Computed values

K2FeF6 [C2/m] / r²SCAN+U / me* along b 2.5 m₀ / electron effective mass along the c axis 20 m₀
thallium silver bismuth fluoride (Tl₂AgBiF₆) [C2/m] / r²SCAN / CB effective mass me* at 11° from the a* direction 0.66 m₀ / me* along b 0.99 m₀ / effective mass mn* for electrons 11° away from the c axis 3.3 m₀
AuSe₆Br₂ [P1̄] / r²SCAN+rVV10 / me* (15° from [101̄]) 1.6 m₀ / conduction-band effective mass 20° off the ac-plane normal 2.9 m₀ / me* at 20° from a 8.9 m₀
Li₂AgSbBr₆ [R3] / r²SCAN+rVV10 / ab-plane effective electron mass 1.6 m₀ / electron effective mass along the c axis 0.88 m₀
Li₄NH [I4₁/a] / r²SCAN / ab-plane effective electron mass 0.57 m₀ / electron effective mass along the c axis 0.46 m₀
cesium yttrium tungsten oxide (CsYW₂O₈) [P3̄m1] / r²SCAN / ab-plane effective electron mass 1.1 m₀ / electron effective mass along the c axis 5.0 m₀
Ni2AlO2(BO3) [Pbam] / r²SCAN+U / electron effective mass along the c axis 3.2 m₀
potassium cadmium tin chloride (K₂CdSnCl₆) [R3] / r²SCAN+rVV10 / ab-plane effective electron mass 0.50 m₀ / electron effective mass along the c axis 0.49 m₀